Calculations on AlInS2 (R3m) with PET-OMAD-S (machine-learned potential) yield a G<sub>VRH</sub> of 32.34 GPa, a Young's modulus (Voigt–Reuss–Hill average) of 82.46 GPa, an elastic stiffness constant C<sub>11</sub> of 110.9 GPa, an elastic stiffness constant C<sub>12</sub> of 38.38 GPa, an elastic stiffness constant C<sub>13</sub> of 32.05 GPa and an elastic stiffness constant C<sub>33</sub> of 122.7 GPa.